{"compound": "CaYPd6B", "space_group": "R-3m", "method": "r2SCAN meta-GGA", "ρ [g/cm³]": 8.99, "formation energy with respect to competing phases [meV per atom]": -27, "E_coh [eV per atom]": 4.91, "density of states at the Fermi energy [per eV per atom]": 0.23}
{"compound": "tetragonal Hg2CdZnS4", "space_group": "No. 115", "method": "r2SCAN meta-GGA", "ρ [g/cm³]": 6.09, "E_coh [eV per atom]": 2.45}
{"compound": "1T-titanium(IV) selenide", "method": "r2SCAN+rVV10", "ρ [g/cm³]": 5.17, "formation energy with respect to competing phases [meV per atom]": -41, "E_coh [eV per atom]": 4.74, "density of states at the Fermi energy [per eV per atom]": 0.18, "measured": "density 5.26 g/cm³ (hexagonal), cohesive energy 4.49 eV per atom (heats of formation)"}
{"compound": "orthorhombic GeAs2O5", "space_group": "No. 60", "method": "r2SCAN meta-GGA", "ρ [g/cm³]": 5.13, "formation energy with respect to competing phases [meV per atom]": 139, "E_coh [eV per atom]": 4.31}
{"compound": "half-Heusler MnCoSb", "method": "r2SCAN meta-GGA", "ρ [g/cm³]": 7.83, "formation energy with respect to competing phases [meV per atom]": 50, "E_coh [eV per atom]": 3.62, "density of states at the Fermi energy [per eV per atom]": 0.68}
{"compound": "Ir3B", "space_group": "P63/mmc", "method": "r2SCAN meta-GGA", "ρ [g/cm³]": 19.62, "E_coh [eV per atom]": 6.96, "density of states at the Fermi energy [per eV per atom]": 0.701}
{"compound": "orthorhombic MgTiN2", "space_group": "No. 51", "system": "non-spin-polarized", "method": "r2SCAN meta-GGA", "ρ [g/cm³]": 3.64, "E_coh [eV per atom]": 5.51}
{"compound": "tetragonal Zr3Si2As4", "space_group": "No. 129", "method": "r2SCAN meta-GGA", "ρ [g/cm³]": 6.27, "formation energy with respect to competing phases [meV per atom]": 64, "E_coh [eV per atom]": 5.06, "density of states at the Fermi energy [per eV per atom]": 0.33}
{"compound": "GaAl3P4", "space_group": "P3m1", "method": "r2SCAN meta-GGA", "ρ [g/cm³]": 2.78, "formation energy with respect to competing phases [meV per atom]": 8, "E_coh [eV per atom]": 4.08}
{"compound": "2H-vanadium(IV) selenide", "method": "r2SCAN+rVV10", "ρ [g/cm³]": 5.61, "formation energy with respect to competing phases [meV per atom]": 6, "E_coh [eV per atom]": 4.30}
{"compound": "monoclinic Bi3Ta4SbO16", "space_group": "No. 13", "method": "r2SCAN meta-GGA", "ρ [g/cm³]": 8.65, "formation energy with respect to competing phases [meV per atom]": 0, "E_coh [eV per atom]": 6.04}
{"compound": "hexagonal ordered InSe0.75S0.25", "space_group": "No. 186", "method": "r2SCAN+rVV10", "ρ [g/cm³]": 5.27, "formation energy with respect to competing phases [meV per atom]": 8, "E_coh [eV per atom]": 3.38}